First-principles data

| crystal | space group | case | functional | mean atomic volume [Å³/atom] |
|---|---|---|---|---|
| CaRhO$_6$Br | #149 | (0001) in-plane biaxial strain of -1.2% | BLYP | 13 |
| GeC | #194 | uniaxially strained by -1.2% along [0001] | rev-vdW-DF2 | 16 |